First-principles data

compound & case & functional & remark & result \\
\hline
amorphous multicomponent oxide with In, Ga and Zn cations in a mole ratio of 2:3:1 & O atom (bonded to 1 In and 2 Ga; 3.23 Å from the defect) at interstitial H (charge +1; as a hydroxyl; nearest metals Ga at 2.3 Å, Ga at 2.6 Å, In at 2.6 Å, In at 3.0 Å and Ga at 3.0 Å) & LAK on r2SCAN geometries & such values missed their lab check; a learned potential made the glass & nuclear quadrupole coupling constant C_Q of ¹⁷O 3.77 MHz \\
amorphous In-Ga oxide (In:Ga = 2:1) & O atom (bonded to 2 In and 2 Ga; 2.60 Å from the defect) at an O vacancy holding one H (charge -1; as H on metal; the missing O was bonded to 3 In and 1 Ga; nearest metals In at 1.9 Å, Ga at 2.1 Å, In at 2.1 Å, In at 2.6 Å and In at 3.3 Å) & LAK on r2SCAN geometries & such values missed their lab check; a learned potential made the glass; the structure isn't a minimum in HSE06; it may ionize in a larger cell; metals trap two of the electrons, and in HSE06 such forms are almost never as stable as charge +1 & nuclear quadrupole coupling constant C_Q of ¹⁷O -3.38 MHz \\
amorphous In-Ga oxide (In:Ga = 1:2) & O atom (bonded to 1 In and 2 Ga; 3.06 Å from the defect) at interstitial H (charge -1; as H on metal; nearest metals Ga at 1.8 Å, In at 2.1 Å, In at 2.4 Å, In at 3.3 Å and Ga at 3.5 Å) & HSE06 on r2SCAN geometries & such values missed their lab check; a learned potential made the glass; usually not the lowest form at this charge; includes a lasting rearrangement of the glass & nuclear quadrupole coupling constant C_Q of ¹⁷O 5.53 MHz \\
amorphous oxide of In and Ga in the atomic ratio 1:5 & O atom (bonded to 3 Ga; 3.62 Å from the defect) at interstitial H (charge +1; as a hydroxyl; nearest metals Ga at 2.3 Å, In at 2.4 Å, Ga at 2.5 Å, In at 2.7 Å and Ga at 2.8 Å) & DFT (r2SCAN) & such values missed their lab check; a learned potential made the glass; the sign means little, as η is near 1 & nuclear quadrupole coupling constant C_Q of ¹⁷O 5.00 MHz; η (EFG) 0.97 \\
amorphous oxide of Ga and Zn in the atomic ratio 5:1 & O atom (bonded to 2 Ga and 1 Zn; 3.91 Å from the defect) at an O vacancy holding two H (charge 0; as two H on metals; the missing O was bonded to 3 Ga; nearest metals Ga at 1.7 Å, Ga at 1.9 Å, Ga at 2.3 Å, Ga at 3.3 Å and Ga at 3.4 Å) & DFT (r2SCAN) & such values missed their lab check; a learned potential made the glass & nuclear quadrupole coupling constant C_Q of ¹⁷O 6.21 MHz; η (EFG) 0.08 \\
amorphous multicomponent oxide with In, Ga and Zn cations in a mole ratio of 3:2:1 & O atom (bonded to 2 In and 1 Ga; 3.60 Å from the defect) at an O vacancy holding one H (charge +1; as H on metal; the missing O was bonded to 1 In and 2 Ga; nearest metals Ga at 1.7 Å, Ga at 2.1 Å, In at 2.5 Å, Ga at 3.0 Å and Zn at 3.6 Å) & LAK on r2SCAN geometries & such values missed their lab check; a learned potential made the glass & nuclear quadrupole coupling constant C_Q of ¹⁷O 4.20 MHz \\
amorphous multicomponent oxide with In, Ga and Zn cations in a mole ratio of 2:1:3 & O atom (bonded to 1 In, 2 Ga and 1 Zn; 3.25 Å from the defect) at interstitial H (charge +1; as a hydroxyl; nearest metals In at 2.5 Å, In at 2.6 Å, Ga at 2.6 Å, Zn at 2.7 Å and In at 2.7 Å) & DFT (r2SCAN) & such values missed their lab check; a learned potential made the glass & nuclear quadrupole coupling constant C_Q of ¹⁷O -2.47 MHz; η (EFG) 0.52 \\
amorphous Ga-Zn oxide (Ga:Zn = 2:1) & O atom (bonded to 2 Ga and 2 Zn at 1.88 to 2.26 Å), defect-free, quenched sample 4 & LAK on r2SCAN geometries & such values missed their lab check; a learned potential made the glass & nuclear quadrupole coupling constant C_Q of ¹⁷O 1.80 MHz \\